{"compound": "free-standing (-111) slab of monoclinic (P21/c) ZrO2 with 6 cation layers", "system": "clean surfaces, 1 substitutional Sn for Zr in a 44 Å² lateral cell, dopants in the outermost cation layer", "method": "r2SCAN+rVV10", "remark": "not checked against measurements", "solution energy (taking up rutile SnO2 and giving off monoclinic ZrO2) [eV per Sn]": 0.226, "vacuum-level offset of the doped film minus that of the undoped film (dopant-side face relative to the opposite face) [eV]": 0.06}